DFT results

Compound, Case, Theory, Remark, QTAIM charge of the attacked In center [e], AIM charge on the departing oxygen atom [e]
non-crystalline In2O3, "reaction In-O + HBr → In-Br + H-O of one molecule with one In-O bond, at one 2.06 Å bond picked for a low transition state, with the attacked In bonded to 5 O, and the leaving O to 3 In at angles of 119° and 122° to the bond, before the molecule comes", r2SCAN+rVV10, a learned potential made the glass, 1.91, -1.27